Q: What does r2SCAN meta-GGA give for Be substituting for Si complexed with P substituting for C (Be_{Si}–P_{C}) in 4H-SiC (in its lowest form at each charge) (remark: not checked against measurements)?
A: The acceptor level (−/0) above E_v is 0.53 eV, the shift per unit pressure of the (0/-1) defect level measured from the valence band edge, E_T − E_V is 7 meV/GPa and the shift per unit pressure of the (0/-1) trap depth measured from the conduction band edge, E_C − E_T is -5 meV/GPa.

Task: estimate the BEEF-vdW on rev-vdW-DF2 geometries result for an ordered monolayer of the phosphonic acid C12H27O3P (R-PO(OH)2 → RPO3H* + ½ H2, R = dodecyl) on clean ruthenium (0001) surface (3.97 molecules per nm², 1 per cell) (remark: this kind of calculation missed its lab check; such changes were mostly too negative).
Answer: ΔΦ -2.38 eV

Q: What does r²SCAN+rVV10 give for a substrate-free ZrO2 film 5 cation layers thick, cut parallel to the (111) plane of the cubic Fm-3m crystal (with 2 × (O replaced by 2 F) on each face per 45 Å² cell) (remark: not checked against measurements; the film left that phase as it relaxed, and what it became depends on the search)?
A: The vertical distance from cation layer 1 to cation layer 2, counted from the surface and averaged over the upper and lower faces is 3.107 angstrom and the vertical distance from cation layer 2 to cation layer 3, counted from the surface and averaged over the upper and lower faces is 3.056 angstrom.

Q: What does HSE06 hybrid DFT give for fluorine incorporated in place of oxygen in a low-density amorphous InGaZnO4 network (mass density 4.75 g/cm³) (mean over sites) (remark: a learned potential made the glass; not checked against measurements)?
A: The Fermi level, counted upwards from the conduction band minimum, at which the ion takes two electrons and parts into a neutral O vacancy and a distant ion (charge +1) is 0.25 eV.

Task: estimate the RPBE//rev-vdW-DF2 result for the elementary step CO2* → CO* + O* on CoAl(110) (Al/Co termination) precovered with 6.6 CO nm⁻² (0.91 nm² cell) (remark: the layer rearranges into a higher form than its reference, and a lower one may exist).
Answer: reverse barrier referenced to the products adsorbed separately 1.74 eV and transition-state energy relative to that on the clean surface, both referenced to the gas phase 0.57 eV

Task: estimate the LAK on r²SCAN geometries result for an O atom (bonded to 3 Ga; 2.61 Å from the defect) at an O vacancy (charge 0; the missing O was bonded to 3 Ga; nearest metals Ga at 1.6 Å, Ga at 1.6 Å, Ga at 2.7 Å, Ga at 3.1 Å and Ga at 3.6 Å) in am-Ga2O3 (remark: such values missed their lab check; a learned potential made the glass).
Answer: nuclear quadrupole coupling constant C_Q of ¹⁷O 4.77 MHz

Task: estimate the transition-state theory on r²SCAN on r²SCAN+rVV10 geometries result for one H2 molecule in Zr2Al2O7 in non-crystalline form (remark: not checked against measurements; a learned potential made the glass; for the intact gas, which may also react with the glass; uncertain by an order of magnitude or more; a real film may be far more permeable; in some cells one of the path's saddles is unconfirmed, so the barrier may be too low, or a lower path may be missing, or the gas reacts beyond the saddle, or the gas only turns or shifts at the saddle).
Answer: 5-cell median of log₁₀ permeability at 25 °C in the dilute limit, with permeability in mol·m/(m²·s·Pa) -56.0, 5-cell median of log₁₀ permeability at 200 °C in the dilute limit, with permeability in mol·m/(m²·s·Pa) -40.4 and 5-cell median of log₁₀ permeability at 400 °C in the dilute limit, with permeability in mol·m/(m²·s·Pa) -32.5

Q: What does rev-vdW-DF2//r²SCAN+rVV10 give for the etch step *Ga + *SbH2 + HBr(g) → *Ga-Br + SbH3(g) (HBr turning SbH2 into SbH3; once the site has reacted with 2 HBr) on bare GaSb(110) (1.58 nm² cell) (remark: not checked against measurements; a higher saddle may lie on the way; the barrier may be largely the molecule's release from another site; the saddle covers only a later part of the step; the saddle covers only part of the step)?
A: The ΔE‡_rev (adsorbed products → TS) is 0.26 eV.

Task: estimate the PBEsol ΔSCF on r²SCAN+rVV10 geometries result for an N atom (bonded to 2 C and Al; accepting an H bond from O; one of 3 alike) of intact adsorbed Al(NEt2)3 on (101) face of alpha-cristobalite SiO2 carrying 4.9 hydroxyls per square nanometre as single silanols (coverage 0.61 per nm²) (remark: not checked against measurements; at best metastable, as a reacted form is lower).
Answer: core-level N 1s binding-energy shift (relative to N bonded to 2 C and Al in gaseous Al(NEt2)3) 0.04 eV

Q: What does r2SCAN meta-GGA give for rutile GeO2 (P42/mnm) containing 2.2×10²¹ cm⁻³ substitutional Ce on Ge sites (6.25% site fraction) (periodic array of neutral dopants, at the undoped r2SCAN lattice, site symmetry mmm, no spin-orbit coupling) (remark: not checked against measurements; another form is close in energy, and other methods may prefer it)?
A: The calculated mean energy of the in-gap dopant band (VBM = 0) is 2.68 eV, the calculated E_min − E_VBM for the impurity band in the gap is 2.68 eV, the calculated upper edge of the dopant-induced band in the gap with respect to the valence-band maximum is 2.68 eV, the filling factor of the impurity band within the energy gap is 0.0 %, the Ce contribution to the impurity band in the band gap is 99 % and the weight on the first coordination shell of Ce of the impurity band (IB) within the bandgap is 0.0 %.

Task: estimate the HSE06 on r²SCAN+rVV10 geometries result for polar orthorhombic (Pca21) HfO2 with Nd on 6.25% of the cation sites and compensating vacancies on 1.56% of the O sites ((001) film at 0% biaxial strain, one quasi-random Hf30Nd2O63 cell, uniform polarization reversal with the polar and spacer layers swapping roles) (remark: 4f levels left out).
Answer: calculated bandgap (at the transition state) 4.9 eV

Task: estimate the r²SCAN ΔSCF on r²SCAN+rVV10 geometries result for a C atom (bonded to O and Mo, and to Cu of the surface) of intact adsorbed Mo(CO)6 on clean (111) surface of Cu2O (coverage 0.81 per nm²) (remark: not checked against measurements; another termination may be more stable; the surface is metastable, as it has a lower form; partly dissociated, with a bond stretched by over 18%; includes a rearrangement of the slab; a bond of the surface opens).
Answer: initial-state part of the C 1s shift (relative to C bonded to O and Mo in gaseous hexacarbonylmolybdenum) 0.42 eV

Task: estimate the PBEsol on r²SCAN geometries result for K_{i} migration in WN in Pm-3m, cubic (remark: not checked against measurements).
Answer: E_m (3D) 3.99 eV and formation energy of the highest transition state for K migration, referenced to bulk K 9.70 eV

Task: estimate the BEEF-vdW on rescaled rev-vdW-DF2 geometries result for Sb in place of one Ti atom 0.2 Å below the Si/Ti-terminated Ti5Si3(0001) surface (remark: the same calculation in rev-vdW-DF2 missed its lab check on pure metals; not fully relaxed).
Answer: substitution energy E_sub with SbH3 gas minus 3/2 H2 as the Sb reservoir and solid Ti as the Ti reservoir -1.14 eV and solute segregation energy (zero at the corresponding site 5.1 Å deep, negative where this site is more stable) -2.43 eV

Task: estimate the r²SCAN+rVV10 result for the band of the antisymmetric deformation of SiH3 bonded to O (mixed with the O-Si stretch of SiH3 bonded to O; 2 modes per cell) at the reacting site after the step O-H* + SiH3(NSi2H6) → O-SiH3* + disilazane on hydroxyl-covered (0001) face of alpha-Al2O3 with 15.3 bridged OH groups/nm² (1.4 nm² cell) (remark: not checked against measurements; the product may have lower forms).
Answer: absolute IR intensity A per cell (E-field perpendicular to the surface) 41 km/mol

Q: What does ωB97M-V/SMD//B3LYP-D4 give for the aqueous cleavage of the Si-O bond of Si(OH)2-O in the ring Si(OH)2O(Si(OH)2O)2 (a cluster model of strained SiO2) by water (helped by H3PO4) (3 further explicit waters, etchant at 1 mol/L, associative path) (remark: this method missed its lab check)?
A: The ΔG_RC relative to isolated reactants (T = 25 °C) is 5.9 kJ/mol and the relative free energy of the product complex (PC) at 25 °C, with the sum of the isolated reactants set to zero is 23.0 kJ/mol.

Q: What does PBEsol on r²SCAN geometries give for Pd diffusing by the vacancy mechanism in Ti3SiC2 in P63/mmc, hexagonal (on Si's site, paired with a vacancy of Si) (remark: the same calculation in r2SCAN missed its lab check; diffusion in real samples may be far faster)?
A: The Q with thermal equilibrium vacancies (relative to bulk Si) is 3.27 eV.

Task: estimate the rev-vdW-DF2 result for the reaction TiCl4* → TiCl3* + Cl* on Al-terminated Al3Ti(110) precovered with 3.6 CH3CH(CH2)CH3 per nm² (1.4 nm² cell) (remark: this method missed its lab check on clean surfaces' barriers; the layer rearranges into a higher form than its reference, and a lower one may exist; getting through the layer probably has a higher barrier).
Answer: forward barrier E_a,fwd, referenced to the adsorbed reactant 0.92 eV and E_a,app (from the gas-phase reactant) 0.33 eV

Q: What does r2SCAN meta-GGA give for an In atom (bonded to 6 O; to 5 O without the defect; 3.80 Å from the defect) at an O vacancy holding one H (charge +1; as H on metal; the missing O was bonded to 2 In and 2 Ga; nearest metals In at 1.9 Å, Ga at 2.0 Å, In at 2.1 Å, Ga at 2.9 Å and Ga at 3.6 Å) in amorphous In-Ga oxide (In:Ga = 2:1) (remark: such values missed their lab check, which had only other elements; a learned potential made the glass; includes a lasting rearrangement of the glass)?
A: The indium-115 quadrupolar coupling C_Q is 46 MHz and the electric field gradient asymmetry parameter is 0.32.

Task: estimate the DD-PBE0 on HSE06 geometries result for Pd on Ga's site in wurtzite GaN in P63mc (charge +1, spin 1, about C3v symmetry, nucleus: Ga with 4 N at 1.93 to 1.94 Å, 3.24 Å from the atom with the most spin, mean of 6 alike) (remark: the isotropic part lacks core polarization).
Answer: ⁶⁹Ga isotropic hyperfine coupling -13.0 MHz and Ga-69 dipolar hyperfine constant A_dip (A∥ = A_iso + 2A_dip) 1.37 MHz

Q: What does r2SCAN meta-GGA give for Cl_{i} migration in MoSi2 in I4/mmm, tetragonal (on the way Cl takes a site of Si and pushes that atom out, at the highest saddle for diffusion in three dimensions, Cl next to 4 Si and 2 Mo, host Si displaced off the lattice sites)?
A: The vibrational quantum of Cl for the lower of two modes orthogonal to the reaction coordinate (rigid host) is 29 meV and the higher vibrational energy ħω of Cl perpendicular to the migration path (host atoms fixed) is 40 meV.

Q: What does RPBE//rev-vdW-DF2 give for AlCl3* → AlCl2* + Cl* on Al-terminated θ-CuAl2(001) with 6.8 I/nm² preadsorbed (1.46 nm² cell) (remark: the saddle has no imaginary mode on a rigid slab; the surface itself rearranges; the layer rearranges into a higher form than its reference, and a lower one may exist; it binds differently on the clean surface)?
A: The transition-state energy relative to that on the clean surface, both referenced to the gas phase is 2.72 eV.

Task: estimate the DFT (PBEsol) result for Zn-substituted Pbca Hf0.5Zr0.5O2 (antipolar orthorhombic), Zn/(all cations) = 3.12%, compensating O vacancy site fraction = 1.56% (clamped to the polar phase's (111) plane at 0% biaxial strain, in its own lowest orientation, one quasi-random Zr16Hf15ZnO63 cell) (remark: not checked against measurements).
Answer: relative energy (polar Pca2_1 film = 0) -8.0 meV per formula unit

Task: estimate the rev-vdW-DF2 on r²SCAN+rVV10 geometries result for the reaction B-O + H2S → B-SH + H-O of one molecule with one B-O bond in borophosphosilicate glass with three B and two P to 14 Si (modelled as Si28B6P4O75) (at one 1.37 Å bond picked for a low transition state, with the attacked B bonded to 3 O, and the leaving O to 1 B and 1 Si at an angle of 127° to the bond) (remark: the same calculation in r2SCAN+rVV10 missed its lab check on reaction energies; the glass is a bond-switching model).
Answer: net reaction energy E_rxn (reference: molecule in vacuum and empty glass matrix, negative values favorable) 0.46 eV

Q: What does r²SCAN+rVV10 give for the removal of one surface atom as InBr(g) on initially unpassivated InP(110) with bromine adsorbed to an areal density of 1.4 atoms/nm² (1.47 nm² cell) (remark: not checked against measurements; an upper bound)?
A: The minimum removal energy over the sites sampled, any ligands coming from the surface is 2.82 eV.

Task: estimate the binary-encounter-Bethe (BEB) theory on G0W0 levels//ωB97X-D3(BJ) result for gaseous SnCl2(NEt2) (name: dichloro(diethylamido)tin) (remark: not checked against measurements).
Answer: σ_ion (total, electron impact, 10 eV) 0.279 Å², σ_ion (total, electron impact, 12 eV) 1.48 Å², σ_ion (total, electron impact, 15 eV) 4.64 Å², σ_ion (total, electron impact, 20 eV) 10.5 Å², σ_ion (total, electron impact, 30 eV) 18.6 Å² and σ_ion (total, electron impact, 50 eV) 24.6 Å²

Task: estimate the LAK on r²SCAN geometries result for an In atom (bonded to 5 O; 3.05 Å from the defect) at an O vacancy holding two H (charge 0; as two H on metals; the missing O was bonded to 3 In and 1 Ga; nearest metals Ga at 1.8 Å, In at 2.3 Å, In at 2.4 Å, In at 2.5 Å and In at 3.6 Å) in amorphous In-Ga-Zn-O (In:Ga:Zn = 10:1:1) (remark: such values missed their lab check, which had only other elements; a learned potential made the glass; includes a lasting rearrangement of the glass).
Answer: indium-115 quadrupolar coupling C_Q 187 MHz

Task: estimate the r²SCAN + a Boltzmann size-effect model result for D1a Ni4W ((100) top surface, current in that plane and perpendicular to [001], single crystal with fully diffuse surfaces) (remark: not checked against measurements; its bulk resistivity comes from a calculation that missed its lab check).
Answer: resistivity of a 5 nm wide square wire at 295 K 63.1 μΩ-cm, resistivity of a 10 nm wide square wire at 295 K 47.6 μΩ-cm and resistivity of a 20 nm wide square wire at 295 K 39.8 μΩ-cm

Task: estimate the LAK on r²SCAN geometries result for an O atom (bonded to 3 In and 1 Zn; 2.54 Å from the defect) at an O vacancy holding two H (charge +2; as one H on metal and a hydroxyl; the missing O was bonded to 3 In and 1 Zn; nearest metals Zn at 1.8 Å, In at 2.2 Å, In at 2.3 Å, In at 2.8 Å and In at 3.0 Å) in amorphous indium-zinc oxide (1:1 In:Zn) (remark: such values missed their lab check; a learned potential made the glass; the sign means little, as η is near 1).
Answer: nuclear quadrupole coupling constant C_Q of ¹⁷O 1.54 MHz

Q: What does r2SCAN meta-GGA give for a Si dangling bond (backed by three N) with the Si replaced by P, near the interface of Si3N4 on the polar faces of Al0.25Ga0.75N (1.0 Å into the amorphous Si3N4 from interface 2, the N face, (000-1), of Al0.25Ga0.75N against Si3N4) (remark: one site in one model; a metastable level in HSE06; the defect moves or rebonds away from this site; the same calculation in HSE06 missed its lab check)?
A: The +2/+1 CTL relative to the Al0.25Ga0.75N VBM is 1.33 eV.

Q: What does r²SCAN-D4/SMD//B3LYP-D4 give for the H3O⁺-assisted cleavage of the Si-Si bond in the silicon model cluster SiH2F-SiH3 by HF in water (3 further explicit waters, etchant at 1 mol/L, its parts already together, associative path) (remark: this method missed its lab check)?
A: The Δ‡G at 25 °C (greatest increase from the reactants or any preceding local minimum) is 115.4 kJ/mol and the log₁₀(k_TST/s⁻¹) per bond (25 °C, [preassociated etchant] = 1 M) is -7.4.

Task: estimate the DFT-LDA result for Pca2₁ ZrO2 with 6.25% Er on cation sites, compensated by vacancies on 1.56% of O sites ((111) film at 0% biaxial strain, one quasi-random Zr30Er2O63 cell, uniform polarization reversal with oxygen crossing the cation planes, through Pbcm) (remark: the same calculation in r2SCAN+rVV10 missed its lab check; real films switch at far lower fields).
Answer: homogeneous-switching coercive field from the path's steepest slope, forward 17.1 MV/cm and intrinsic coercive field from max. dE/dP along the path, backward switching 15.7 MV/cm